| compound | symmetry | case | method | cell volume per atom [Å³/atom] |
|---|---|---|---|---|
| Sc3In2N5 | R-3m | -2% uniaxial strain along [0001] | PET-OMAD-S+D3(BJ) (machine-learned potential) | 11 |
| SnPbSeTe | P4/mmm, No. 123 | [001] axis strained uniaxially by +3% | DFT (r2SCAN) | 32 |